Simulation summary

monoclinic KPb4S5 (C2/m, monoclinic) was studied in r2SCAN+rVV10, where its transport spin polarization (negative if minority spins dominate) equals 0.00 %, its RMS Fermi velocity vF,rms equals 2.75 10⁵ m/s, its ωp,min over all directions equals 1.37 eV, its electron mean free path–resistivity product λρ_0 equals 39.9 10⁻¹⁶ Ω m², its resistivity × electron MFP, best axis equals 29.3 10⁻¹⁶ Ω m² and its ρλ along the worst axis equals 68.3 10⁻¹⁶ Ω m².
Within DFT-r2SCAN, Sr2Ag (C2/m) is found to have a crystal density of 3.93 g cm⁻³, an energy relative to the most stable decomposition products of 7 meV/atom, a cohesive energy of 2.34 eV/atom and an electronic density of states at the Fermi level N(EF) of 0.77 per eV per atom.